{"compound": "monoclinic Sr2HfPtO6", "space_group": "C2/m, #12", "system": "ε_biax = -1.5% in the (001) plane", "method": "r²SCAN", "calculated min. direct gap [eV]": 2.280}
{"compound": "calcia", "experiment": "smallest direct gap = 6.88 eV (NaCl type, single crystal, 2 K, direct gap at X point)", "method": "HSE06", "calculated min. direct gap [eV]": 5.747}
{"compound": "trigonal SrSnTeO6", "space_group": "P312, #149", "method": "r²SCAN", "lowest optical-branch frequency at the BZ center (negative for an imaginary mode) [cm⁻¹]": 127.5, "mean high-frequency relative permittivity": 3.228, "direction-averaged n(0)": 1.797, "extraordinary minus ordinary refractive index": -0.163}
{"compound": "monoclinic Ta4ZrTi3Si4", "space_group": "C2/m, #12", "method": "GGA-PBEsol", "remark": "doubtful: it relaxed to a cell whose proportions differ from the given one's by over 8%", "incompressibility [GPa]": 180}
{"compound": "cubic Mg2PtAg", "space_group": "Fm-3m, #225", "method": "MACE-MPA-0 (machine-learned potential)", "formation energy per atom [eV atom⁻¹]": -0.58}
{"compound": "tetragonal TaZrWMo", "space_group": "P4mm, #99", "method": "GGA-PBEsol", "calculated VBM–CBM gap [eV]": 0.00}
{"compound": "cubic BaSrZnTeO6", "space_group": "F-43m, #216", "method": "HSE06", "remark": "without LO-TO splitting", "top zone-centre optical mode [cm⁻¹]": 764}
{"compound": "rhombohedral BaCaF2", "space_group": "R-3m, #166", "method": "r²SCAN", "cell volume per atom [Å3/atom]": 26.3}
{"compound": "infinite-layer SrCuO2", "system": "uniaxial strain ∥ [100]: +0.75%", "method": "WC", "near-Fermi-level density of states (DOS, window half-width ≈ 0.2 eV) [states/eV per atom]": 0.178, "average Fermi velocity [10⁵ m/s]": 6.793}
{"compound": "tetragonal Mg3Sc2Rh", "space_group": "P4/mmm, #123", "method": "r²SCAN", "remark": "without LO-TO splitting", "top zone-centre optical mode [cm⁻¹]": 262}
{"compound": "MgAl2Se4", "space_group": "I-42m", "method": "rev-vdW-DF2", "remark": "doubtful", "hole conductivity effective mass (directional harmonic mean) [mₑ]": 0.900}
{"compound": "tetragonal TiTa2Ru", "space_group": "I4/mmm, #139", "method": "GGA-PBEsol", "remark": "without LO-TO splitting", "top zone-centre optical mode [cm⁻¹]": 273}
{"compound": "orthorhombic Hf2V2N3", "space_group": "Imm2, #44", "method": "MACE-MPA-0 (machine-learned potential)", "remark": "without LO-TO splitting", "top zone-centre optical mode [cm⁻¹]": 632}
{"compound": "ottemannite ditin trisulfide", "system": "under biaxial strain of -1.5% in the (001) plane, other dimensions fixed", "method": "DD-RSH-CAM+SOC", "calculated min. direct gap [eV]": 1.362}
{"compound": "rutile HfO2", "space_group": "P42/mnm", "system": "at 2.5 GPa", "experiment": "HfO2 (phase not stated) at ambient pressure: smallest direct gap = 5.9 eV", "method": "HSE06", "calculated min. direct gap [eV]": 5.691}
{"compound": "tetragonal lithium aluminum disulfide", "space_group": "I-42d, #122", "method": "HSE06+BSE", "refractive index at 589 nm including excitonic effects": 2.200}